## PaAs (space group Fm-3m), (100) surface
DFT (PBE) results
surface energy: 1.0 J/m2

## antiperovskite La3InN (space group Pm-3m), (211) surface
r2SCAN+rVV10 results
surface energy: 1.2 J/m2

## Ni4Ga5Sn (space group P3m1), (0001) surface, no spin
DFT (r2SCAN) results
surface energy: 1.1 J/m2

## hexagonal Sr3SbBO3 (10-13) (space group No. 194)
r2SCAN+rVV10 results
remark: may be polar
surface energy: 1.2 J/m2

## orthorhombic BeCdO2 (space group No. 33)
r2SCAN+rVV10 results
calculated band gap: 1.9 eV

## hexagonal Cs2TeF6 (space group No. 186)
hybrid DFT (HSE06) results
calculated band gap: 5.7 eV

## B2 RuSi (211)
DFT (PBE) results
surface energy: 1.9 J/m2

## monoclinic Zn2P2O7 (space group No. 14)
DFT (r2SCAN) results
net magnetic moment: 0.0 μB/atom

## trigonal Zn2MoWC (space group No. 156)
DFT (r2SCAN) results
density: 10.54 g/cm³
cohesive energy: 4.78 eV/atom
states at Fermi level: 0.376 per eV per atom

## 10 µm of 2H-BN, doped to 5e16 cm⁻³
Quantum ESPRESSO (PBE) results
remark: an upper limit
log10 of the tunnelling current at breakdown: -20 A/cm²

## CuAl2-type RhZr2
DFT (PBE) results
density: 7.91 g/cm³
energy above competing phases: -8 meV/atom
cohesive energy: 6.60 eV/atom
states at Fermi level: 1.53 per eV per atom

## H/Br-terminated Si(111) (H:Br = 2:1, ε = −2%)
VASP (PBE) results
grafting energy: -0.245 eV per site
ionisation potential: 4.93 eV
electron affinity: 4.56 eV